Q: What does r2SCAN give for a (011̄2)-oriented surface of trigonal lanthanum aluminum silicide (LaAlSi₂) [P3̄m1, trigonal]?
A: The WF is 3.5 eV.

Task: estimate the r2SCAN result for the (101) surface of NaHfPd6 [P4/mmm].
Answer: WF 4.0 eV

Q: What does r2SCAN give for a (1 0 2)-oriented surface of tetragonal MgCuGa₂ intermetallic [P4/mmm, tetragonal]?
A: The WF is 4.1 eV.

Task: estimate the r2SCAN+rVV10 result for a (3 3 1)-oriented surface of cubic Mg₂RhGa intermetallic [Fm3̄m, cubic].
Answer: WF 3.8 eV

Q: What does r2SCAN give for a (1 0 0)-oriented surface of cubic copper gallium oxide (CuGa₅O₈) [F4̄3m, cubic]?
A: The WF is 3.8 eV.

Q: What does r2SCAN give for a (1 1 0)-oriented surface of orthorhombic WRu₂Ir intermetallic [Cmcm, orthorhombic]?
A: The WF is 5.0 eV.

Q: What does r2SCAN+rVV10 give for the monoclinic La₄LuON₄(3 1 1̄) surface [C2/m, monoclinic]?
A: The WF is 2.1 eV.

Task: estimate the r2SCAN result for the tetragonal ThB₂C₂(0 0 1) surface [P4/mbm, tetragonal].
Answer: WF 3.0 eV

Q: What does r2SCAN give for a (1 3 0)-oriented surface of orthorhombic Zr₃Ni intermetallic [Cmcm, orthorhombic] (spin-restricted)?
A: The WF is 3.8 eV.

Task: estimate the r2SCAN result for the (12-2) surface of RbZr2S4 [P21/m].
Answer: WF 3.5 eV

Q: What does r2SCAN give for a (112̄4)-oriented surface of hexagonal HfTiCu intermetallic [P6₃/mmc, hexagonal]?
A: The WF is 3.9 eV.

Task: estimate the r2SCAN result for the (01-12) surface of YCdGaGe [P-3m1].
Answer: WF 4.1 eV

Task: estimate the PBEsol result for the CaF2-type CoSi₂(1 1 1) surface (spin-restricted).
Answer: WF 5.1 eV
In the lab, CoSi2 (Fm-3m) shows a work function of 4.55 eV (polycrystal).

Task: estimate the r2SCAN result for the antiperovskite Co₃ZnN(1 1 1) surface.
Answer: WF 5.2 eV

Q: What does r2SCAN give for a (1 1 0)-oriented surface of tetragonal NiAg₆Al₂ intermetallic [I4/mmm, tetragonal] (spin-restricted)?
A: The WF is 4.4 eV.

Q: What does r2SCAN give for a (0 0 1)-oriented surface of monoclinic europium tungsten oxide (Eu₄WO₇) [P2₁, monoclinic]?
A: The WF is 1.6 eV.

Task: estimate the r2SCAN result for a (1 1 4)-oriented surface of tetragonal rhodium titanium germanide (Rh₂TiGe) [I4/mmm, tetragonal].
Answer: WF 4.2 eV

Task: estimate the r2SCAN+rVV10 result for the (001) surface of KRu4Ga2As2 [I4/mmm].
Answer: WF 1.6 eV

Task: estimate the r2SCAN result for the hexagonal Nb₃W₂Si₃C(101̄1) surface [P6₃/mcm, hexagonal].
Answer: WF 4.2 eV

Q: What does r2SCAN give for a (1 0 0)-oriented surface of orthorhombic TaBe intermetallic [Cmcm, orthorhombic]?
A: The WF is 4.1 eV.

Q: What does r2SCAN+rVV10 give for a (3 1 0)-oriented surface of cubic radium niobium oxide (RaNbO₃) [Pm3̄m, cubic]?
A: The WF is 2.5 eV.

Task: estimate the r2SCAN result for a (1 3 0)-oriented surface of orthorhombic hafnium zinc oxide (Hf₃ZnO) [Cmcm, orthorhombic].
Answer: WF 3.9 eV

Q: What does r2SCAN+rVV10 give for a (1 1 6)-oriented surface of tetragonal MgPt₃ intermetallic [I4/mmm, tetragonal]?
A: The WF is 4.9 eV.

Q: What does r2SCAN give for a (2 2 1)-oriented surface of tetragonal CoCuBe₂ intermetallic [P4/mmm, tetragonal]?
A: The WF is 4.6 eV.

Q: What does r2SCAN give for the (010) surface of MgRhIn2 [Cmcm]?
A: The WF is 3.2 eV.

Q: What does r2SCAN give for the B2 HfPd(1 1 0) surface?
A: The WF is 4.0 eV.

Q: What does PBEsol give for a (213̄1)-oriented surface of hexagonal CaRh₃Ga₂ intermetallic [P6/mmm, hexagonal]?
A: The WF is 4.3 eV.

Task: estimate the PBEsol result for the orthorhombic Rh₃In₅SiTe(1 0 0) surface [Fmm2, orthorhombic].
Answer: WF 4.2 eV

Q: What does r2SCAN give for a (112̄0)-oriented surface of rhombohedral SrCu₉Al₄ intermetallic [R3c, rhombohedral]?
A: The WF is 3.5 eV.

Q: What does r2SCAN give for a (0001)-oriented surface of rhombohedral magnesium tin telluride (Mg₂Sn₅Te₈) [R3̄m, rhombohedral]?
A: The WF is 6.3 eV.

Q: What does r2SCAN+D4 give for a (0001)-oriented surface of hexagonal niobium sulfide (Nb₂S) [P6₃/mmc, hexagonal]?
A: The WF is 5.2 eV.

Task: estimate the r2SCAN+rVV10 result for a (1 1 1)-oriented surface of cubic palladium germanide (PdGe₂) [Pa3̄, cubic].
Answer: WF 4.7 eV